First-principles data

YbAu4 [I4/m]; r²SCAN+rVV10; largest atomic moment 0.38 μB; magnetisation 0.00 T; size of the spin polarisation at Fermi level 0.00 %; lead of parallel spins over the best other order -19 meV per magnetic atom
Pb2Bi2NiTi3O12 [P1]; r²SCAN+U+rVV10; largest atomic moment 1.68 μB; magnetisation 0.00 T; lead of parallel spins over the best other order -1 meV per magnetic atom
Sc2VTe4 [Cm]; r2SCAN meta-GGA; largest atomic moment 2.49 μB; magnetisation 0.00 T; lead of parallel spins over the best other order -21 meV per magnetic atom
BaCrN2 [Cmce]; r2SCAN meta-GGA; largest atomic moment 1.03 μB; magnetisation 0.00 T; size of the spin polarisation at Fermi level 0.00 %; lead of parallel spins over the best other order -81 meV per magnetic atom